Simulation summary

HSE06 gives Ca2NbO4 (I4/mmm) a frequency of the lowest Γ-point optical mode (negative values denote imaginary frequencies) of -46.87 cm-1.
PBEsol predicts that La3Cu2Zn4 (C2/m) has a frequency of the lowest Γ-point optical mode (negative values denote imaginary frequencies) of 27.42 cm-1.
SevenNet-0 (machine-learned potential) gives ordered Nb3Al0.5Ga0.5 (P-4m2) a frequency of the lowest Γ-point optical mode (negative values denote imaginary frequencies) of 69.57 cm-1.
PET-OMat-S (machine-learned potential) gives Pt10CuNi (P2/m) a frequency of the lowest Γ-point optical mode (negative values denote imaginary frequencies) of 10.63 cm-1.
rVV10 gives C52H46O4 (P-1) (P = 3 GPa) a frequency of the lowest Γ-point optical mode (negative values denote imaginary frequencies) of 48.02 cm-1.
PBEsol predicts that Ti2Pd2Co2ZnAl (P-4m2) has a frequency of the lowest Γ-point optical mode (negative values denote imaginary frequencies) of 104.8 cm-1.
r2SCAN+D3(BJ) predicts that 1T-HfTe2 (P-3m1) has a frequency of the lowest Γ-point optical mode (negative values denote imaginary frequencies) of 93.61 cm-1.
PET-MAD-S 1.6 (machine-learned potential) predicts that CsCdGaP2 (C2/m) has a frequency of the lowest Γ-point optical mode (negative values denote imaginary frequencies) of 42.52 cm-1.
PBEsol gives Au5Zn4Al (P4/mmm) a frequency of the lowest Γ-point optical mode (negative values denote imaginary frequencies) of 34.05 cm-1.
PET-OMAD-S+D3(BJ) (machine-learned potential) predicts that ordered AlSe0.5S0.5 (P-6m2) has a frequency of the lowest Γ-point optical mode (negative values denote imaginary frequencies) of -91.07 cm-1.
r²SCAN gives Ta3Pt2Ni (P21/m) a frequency of the lowest Γ-point optical mode (negative values denote imaginary frequencies) of 54.86 cm-1.
PET-OMat-S (machine-learned potential) gives AgAuCu3In (P3m1) a frequency of the lowest Γ-point optical mode (negative values denote imaginary frequencies) of 57.37 cm-1.
PET-OMAD-S (machine-learned potential) gives Ta2Si6C7Ge (R3m) a frequency of the lowest Γ-point optical mode (negative values denote imaginary frequencies) of 40.41 cm-1.
PBEsol gives RbGaBiH (P3m1) a frequency of the lowest Γ-point optical mode (negative values denote imaginary frequencies) of 67.59 cm-1.
rVV10 gives Pb4H6Cl10Si4 (P-1) (P = 1.5 GPa) a frequency of the lowest Γ-point optical mode (negative values denote imaginary frequencies) of 21.80 cm-1.
vdW-DF2 predicts that CdH2F4 (Fddd) has a frequency of the lowest Γ-point optical mode (negative values denote imaginary frequencies) of 29.05 cm-1.
rVV10 predicts that CoSnBi (R-3m) has a frequency of the lowest Γ-point optical mode (negative values denote imaginary frequencies) of 56.07 cm-1.
HSE06+D3(BJ) gives C12H12O4 (C2/m) (P = 3 GPa) a frequency of the lowest Γ-point optical mode (negative values denote imaginary frequencies) of 38.96 cm-1.
MACE-MPA-0 (machine-learned potential) gives Sn2CoN2 (I4/mmm) (remark: doubtful: it relaxed to a cell whose proportions differ from the given one's by over 8%) a frequency of the lowest Γ-point optical mode (negative values denote imaginary frequencies) of 50.58 cm-1.
MACE-MPA-0 (machine-learned potential) gives LaAuSe2 (Pnnm) a frequency of the lowest Γ-point optical mode (negative values denote imaginary frequencies) of 29.66 cm-1.
PET-OMat-S (machine-learned potential) predicts that Fe7Al2 (P-3m1) has a frequency of the lowest Γ-point optical mode (negative values denote imaginary frequencies) of 132.4 cm-1.
PET-MAD-S 1.6 (machine-learned potential) predicts that BaZrP2 (R-3m) has a frequency of the lowest Γ-point optical mode (negative values denote imaginary frequencies) of 92.02 cm-1.
SevenNet-0 (machine-learned potential) gives TiTaCr4 (F-43m) a frequency of the lowest Γ-point optical mode (negative values denote imaginary frequencies) of 121.2 cm-1.
PBEsol gives Ni2AuCuSn4 (P-3m1) a frequency of the lowest Γ-point optical mode (negative values denote imaginary frequencies) of 68.61 cm-1.
GAM predicts that InSbS2 (P4/mmm) has a frequency of the lowest Γ-point optical mode (negative values denote imaginary frequencies) of -190.9 cm-1.
rigid-ion Morse (force field) predicts that BaSn2O5 (C2/m) has a frequency of the lowest Γ-point optical mode (negative values denote imaginary frequencies) of 52.38 cm-1.
PET-MAD-S 1.6 (machine-learned potential) gives Sc6Sn2As (P-62m) a frequency of the lowest Γ-point optical mode (negative values denote imaginary frequencies) of 86.75 cm-1.
rev-vdW-DF2 predicts that ZnIn2GeO6 (P-3m1) has a frequency of the lowest Γ-point optical mode (negative values denote imaginary frequencies) of 15.99 cm-1.
PBEsol predicts that ScNbF8 (Amm2) has a frequency of the lowest Γ-point optical mode (negative values denote imaginary frequencies) of 70.48 cm-1, an average ε∞ of 2.837 and a n_avg (long-wavelength limit, mean over directions) of 1.684.
SevenNet-0 (machine-learned potential) gives Pt12FeNi2 (I4/m) a frequency of the lowest Γ-point optical mode (negative values denote imaginary frequencies) of 58.98 cm-1.
SevenNet-l3i5 (machine-learned potential) gives BaZrAs2 (P63/mmc) a frequency of the lowest Γ-point optical mode (negative values denote imaginary frequencies) of 48.87 cm-1.
r2SCAN+D3(BJ) gives C12H11Cl3CoN6 (P-1) a frequency of the lowest Γ-point optical mode (negative values denote imaginary frequencies) of 21.70 cm-1.